compound; symmetry; system; method; minimum distance between the two platinum atoms [Å]
Pd8PtTe6; Pm; middle pair; DFT (r2SCAN); 3.946
Cr2PtRh5; P4/mmm; distant pair; DFT (r2SCAN); 3.801
PtAu5Sn6Sb6; P1; distant pair; DFT (r2SCAN); 6.815